{"compound": "MoS2", "system": "recoiling S atom, 2H polytype, bonded to 3 Mo, 150-atom cell at 0 K, at r2SCAN+rVV10's lattice, kicked along [-1 0.04 0.96 0.42], 4° from pointing at a bonded neighbour, on a line that passes 0.2 Å from the Mo atom 2.4 Å ahead, one trajectory after a recoil of 24.8 eV", "method": "r2SCAN molecular dynamics", "PKA displacement at t = 3.71 fs [Å]": 0.45, "PKA displacement at t = 5.69 fs [Å]": 0.67, "PKA displacement at t = 7.98 fs [Å]": 0.88, "PKA displacement at t = 12.42 fs [Å]": 1.01, "PKA displacement at t = 18.01 fs [Å]": 0.74, "PKA displacement at t = 26.3 fs [Å]": 0.27}
{"compound": "InP", "space_group": "F4̄3m, cubic", "system": "primary P recoil, primary knock-on atom with 4 bonds to In, initial kinetic energy 15.7 eV, directed along [-0.08 -1 -0.75], 33° from head-on with a bonded neighbor, aimed 0.7 Å wide of the P atom 4.1 Å ahead, one 144-atom simulation at 0 K", "method": "r2SCAN molecular dynamics", "PKA displacement at t = 436.54 fs [Å]": 4.12, "PKA displacement at t = 650.5 fs [Å]": 4.01, "PKA displacement at t = 976.59 fs [Å]": 3.89}
{"compound": "AlF₃", "system": "primary Al recoil, α-AlF₃, coordination 6 (F), 176-atom cell at 0 K, knock-on direction ≈3° from [101̄0] and 40° from the nearest bonded neighbour, miss distance 1.1 Å to the F atom 1.4 Å ahead, single run with 81 eV recoil energy", "method": "r2SCAN molecular dynamics", "PKA displacement at t = 36.15 fs [Å]": 5.99, "PKA displacement at t = 53.98 fs [Å]": 6.29, "PKA displacement at t = 80.65 fs [Å]": 6.61, "PKA displacement at t = 121.65 fs [Å]": 6.12, "PKA displacement at t = 182.99 fs [Å]": 5.90, "PKA displacement at t = 269.62 fs [Å]": 4.87}
{"compound": "BN", "space_group": "F4̄3m, cubic", "system": "primary B recoil, primary knock-on atom with 4 bonds to N, initial kinetic energy 51.4 eV, directed along [1 1 0.17], 28° from head-on with a bonded neighbor, aimed 0.3 Å wide of the B atom 2.5 Å ahead, one 184-atom simulation at 0 K", "method": "r2SCAN molecular dynamics", "PKA displacement at t = 2.23 fs [Å]": 0.66, "PKA displacement at t = 3 fs [Å]": 0.85, "PKA displacement at t = 4.7 fs [Å]": 1.22, "PKA displacement at t = 6.7 fs [Å]": 1.58, "PKA displacement at t = 10.33 fs [Å]": 2.00, "PKA displacement at t = 15.02 fs [Å]": 2.43}
{"compound": "WS2", "system": "recoiling W atom, 2H polytype, bonded to 6 S, 150-atom cell at 0 K, at r2SCAN+rVV10's lattice, kicked about 3° off [-1010], 38° from pointing at a bonded neighbour, on a line that passes 1.5 Å from the S atom 1.9 Å ahead, one trajectory after a recoil of 32.6 eV", "method": "r2SCAN molecular dynamics", "remark": "may be off, as a trajectory didn't conserve energy well", "PKA displacement at t = 97.92 fs [Å]": 2.26, "PKA displacement at t = 139.74 fs [Å]": 2.64, "PKA displacement at t = 208.82 fs [Å]": 2.96, "PKA displacement at t = 312.97 fs [Å]": 3.09, "PKA displacement at t = 472.44 fs [Å]": 3.18, "PKA displacement at t = 706.75 fs [Å]": 3.70}
{"compound": "GaN", "space_group": "P6₃mc, hexagonal", "system": "primary N recoil, B4 (wurtzite) structure, knock-on atom with 4 bonds to Ga, 192-atom box at 0 K, knock-on direction [0.19 0.81 -1 0.17], 14° from aiming at a first neighbour, Ga atom at forward distance 1.9 Å and lateral offset 0.5 Å, one simulation with 20.6 eV initial kinetic energy", "method": "r2SCAN molecular dynamics", "PKA displacement at t = 26.71 fs [Å]": 1.52, "PKA displacement at t = 39.01 fs [Å]": 2.01, "PKA displacement at t = 57.66 fs [Å]": 2.49, "PKA displacement at t = 88.88 fs [Å]": 3.16, "PKA displacement at t = 130.99 fs [Å]": 2.72, "PKA displacement at t = 197 fs [Å]": 2.38}
{"compound": "ordered In₀.₅Ga₀.₅As", "system": "primary Ga recoil, CuAu-type ordered zincblende, As_4 first-neighbour shell, 144 atoms, T = 0 K, direction about 3° from [1̄1̄1̄] and 68° to the closest bond, passing 2.2 Å from the In atom 3.5 Å ahead, one MD run with a 7.57 eV recoil", "method": "r2SCAN molecular dynamics", "PKA displacement at t = 58 fs [Å]": 2.24, "PKA displacement at t = 91.42 fs [Å]": 2.99, "PKA displacement at t = 135.01 fs [Å]": 3.53, "PKA displacement at t = 195.01 fs [Å]": 3.93, "PKA displacement at t = 292.51 fs [Å]": 4.14, "PKA displacement at t = 435.01 fs [Å]": 3.75}
{"compound": "GaP", "space_group": "F4̄3m, cubic", "system": "primary Ga recoil, struck atom bonded to 4 P, 17.2 eV transferred, single event, 144 atoms per cell, 0 K, initial momentum along [-1 -0.72 0.65], 11° off the direction to a bonded atom, P lying 2.3 Å downrange at a lateral offset of 0.5 Å", "method": "r2SCAN molecular dynamics", "PKA displacement at t = 59.14 fs [Å]": 1.88, "PKA displacement at t = 85.96 fs [Å]": 2.31, "PKA displacement at t = 131.19 fs [Å]": 2.73, "PKA displacement at t = 197.68 fs [Å]": 2.50, "PKA displacement at t = 290.87 fs [Å]": 1.45, "PKA displacement at t = 436.85 fs [Å]": 0.61}
{"compound": "Si₂N₂O", "system": "primary Si recoil, sinoite-type, a > b > c, 3 N + 1 O coordinated site, 200 atoms, T = 0 K, PKA direction [-1 0.3 -0.33], 23° off the closest bond, passing 0.6 Å from the O atom 1.5 Å ahead, one run with a 32.6 eV recoil", "method": "r2SCAN molecular dynamics", "PKA displacement at t = 37.58 fs [Å]": 2.11, "PKA displacement at t = 55.86 fs [Å]": 2.43, "PKA displacement at t = 82.77 fs [Å]": 2.77, "PKA displacement at t = 124.73 fs [Å]": 3.03, "PKA displacement at t = 185.21 fs [Å]": 2.90, "PKA displacement at t = 276.43 fs [Å]": 2.81}